{"compound": "Al2Se2ClBr", "space_group": "Pmm2", "method": "PET-MAD-S 1.6+D3(BJ) (machine-learned potential)", "lowest zone-centre optic mode frequency (negative when imaginary) [cm^-1]": 87.44}
{"compound": "Au4In5Ga3", "space_group": "P-43m", "method": "LDA", "remark": "doubtful: it includes the strain energy of another functional's geometry", "heat of formation [eV/atom]": -0.16}